Calculated properties

half-monolayer (2×1) phase of O in triply coordinated sites on Mo(110), surface Mo atom (bonded to O and 10 Mo, and to F of the adsorbate; 1.1 Å below the adsorbate-free surface's top heavy atom; one of 4 alike) beside reacted XeF2 (split into Xe (with no bond to the surface) and 2 × F (on Mo)), adsorbed at a surface density of 0.89 × 10¹⁴ per cm² by PBEsol ΔSCF on r2SCAN+rVV10 geometries (remark: its lab check passed, but had no case like this; other products may be lower) -> Mo 3d5/2 binding energy (referenced to the Fermi level, calibrated to one measured line) 228.08 eV, Mo 3d5/2 chemical shift referenced to the substrate's own Mo 3d5/2 line 0.18 eV
beta-Mo2N (001) (clean surface), surface Mo atom (bonded to 3 N; 2.2 Å below the surface's top heavy atom; one of 16 alike) by PBEsol ΔSCF on r2SCAN+rVV10 geometries (remark: its lab check passed, but had no case like this; its calibration, in a metal, may not carry over) -> Mo 3d5/2 binding energy (referenced to the Fermi level, calibrated to one measured line) 228.07 eV